According to rVV10, GaSnTe (space group R-3m) has an E_f of -0.16 eV atom⁻¹. At the GGA-PBEsol level, Fr9BiSb2 (space group Immm) shows an E_f of -0.29 eV atom⁻¹. According to GGA-PBEsol, BaAgF6 (space group C2/m) has an E_f of -2.05 eV atom⁻¹. At the LDA level, Ti2RuCoSi2 (space group Pmn21) (remark: doubtful: it includes the strain energy of another functional's geometry) shows an E_f of -0.84 eV atom⁻¹. According to r2SCAN+SOC, TaRh3 (space group P63/mmc) (remark: doubtful: it includes the strain energy of another functional's geometry) has an E_f of -0.62 eV atom⁻¹. According to LDA, W2O3IBr3 (space group Cm) (remark: doubtful: it includes the strain energy of another functional's geometry) has an E_f of -1.64 eV atom⁻¹. According to N12, Zr12PdIn3 (space group P4/mmm) has an E_f of -0.25 eV atom⁻¹. At the optPBE-vdW level, TaNb3S8 (space group R3m) shows an E_f of -1.21 eV atom⁻¹. According to WC, Mn2Rh3Ge (space group P-3m1) (remark: doubtful: it includes the strain energy of another functional's geometry) has an E_f of -0.37 eV atom⁻¹. According to r²SCAN, Nb4MoGe3 (space group I4/mcm) has an E_f of -0.49 eV atom⁻¹. At the r²SCAN level, Ti4Si3Ge (space group P2/m) shows an E_f of -0.51 eV atom⁻¹. At the WC level, Zr2Nb2BiSb (space group Cmcm) (remark: doubtful: it includes the strain energy of another functional's geometry) shows an E_f of -0.39 eV atom⁻¹.